Crystal; Symmetry; Theory; Result
Fe8 V4 Y1; No. 139; r²SCAN + spin-orbit coupling; Y orbital moment for magnetization along the c axis -0.009 Bohr magnetons
Ni1 Pd1 Rh1 Sn1; No. 119; r²SCAN + spin-orbit coupling; "orbital magnetic moment of nickel with spins along [1 0 −0.16] 0.070 Bohr magnetons; orbital magnetic moment of rhodium with spins along [1 0 −0.16] 0.013 Bohr magnetons; orbital magnetic moment of palladium with spins along [1 0 −0.16] 0.004 Bohr magnetons; m_orb(Ni) for M ∥ [102] 0.070 Bohr magnetons; m_orb(Rh) for M ∥ [102] 0.016 Bohr magnetons; m_orb(Pd) for M ∥ [102] 0.006 Bohr magnetons"
Fe4 Rh1 V1; No. 65; r²SCAN + spin-orbit coupling; "Rh orbital moment for magnetization along the c axis 0.054 Bohr magnetons; orbital moment μL of Rh for b-axis magnetisation 0.046 Bohr magnetons"
Cr1 Ni1 Se4; No. 12; r²SCAN + spin-orbit coupling; "m_orb(Cr) for M ∥ [302] -0.010 Bohr magnetons; orbital moment μL of Cr for b-axis magnetisation -0.016 Bohr magnetons"